DFT results

We ran r2SCAN+rVV10 on Si:HfO2 in the non-polar Pbcn phase, 3.12% Si on cation sites (stress-free, one quasi-random Hf31SiO64 cell) and found that its cell volume per cation is 35.90 Å3.

We ran r2SCAN+rVV10 on polar orthorhombic (Pca21) Hf0.5Zr0.5O2 with Si on 6.25% of the cation sites (clamped to the polar phase's (001) plane at -2% biaxial strain, in its own lowest orientation, one quasi-random Hf15Zr15Si2O64 cell) and found that its cell volume per cation is 32.53 Å3 and its mean in-plane stress (tensile positive) is -7.2 GPa.

We ran r2SCAN+rVV10 on the tetragonal (P42/nmc) phase of HfO2 doped with Gd on 6.25% of cation sites, with 1.56% of the O sites vacant for charge compensation (stress-free, one quasi-random Hf30Gd2O63 cell) and found that its cell volume per cation is 33.21 Å3.

When wurtzite Al0.67Sc0.33N with Ga on 50% of the cation sites (stress-free, one quasi-random Ga24Sc16Al8N48 cell, lowest unconstrained path found for polarization reversal in 48 formula units) is calculated with r2SCAN+rVV10, the V/N_cation at the transition state is 24.48 Å3, the (c/a)_TS is 1.568 and the computed VBM–CBM gap (at the transition state) is 2.92 eV.